Computed values

Compound, Symmetry, Method, Remark, Highest optical phonon frequency at Γ [cm^-1]
NiZnAl₄ intermetallic, I4₁/amd, SevenNet-l3i5 (machine-learned potential), without LO-TO splitting, 327
Ba₂TaO₄ (barium tantalum oxide), I4/mmm, PBEsol, without LO-TO splitting, 558
MgScPd4Sn2, R-3m, PBEsol, without LO-TO splitting, 242
PtAg₃Zn₄ intermetallic, P4/mmm, PET-OMat-S (machine-learned potential), doubtful: it relaxed to a cell whose proportions differ from the given one's by over 8%; without LO-TO splitting, 184
ZrCrB (zirconium chromium boride), P4/nmm, SevenNet-0 (machine-learned potential), without LO-TO splitting, 470
NiAgAl₃ intermetallic, R3m, MACE-MPA-0 (machine-learned potential), without LO-TO splitting, 296
Li₂HfBr₆ (lithium hafnium bromide), P3̄1m, SevenNet-0+D3(BJ) (machine-learned potential), without LO-TO splitting, 234
Ba₄SbI₅, C2/m, PET-MAD-S 1.6 (machine-learned potential), doubtful; without LO-TO splitting, 117
Ti₃Ru₃Ni₂Al₂ intermetallic, Amm2, PBEsol, without LO-TO splitting, 378
Rh3Ni, Pm-3m, PBEsol, without LO-TO splitting, 240
Y2Cu2GeSn, P3m1, PBEsol, without LO-TO splitting, 215
TaIrRh, P63/mmc, PET-OMAD-S (machine-learned potential), without LO-TO splitting, 226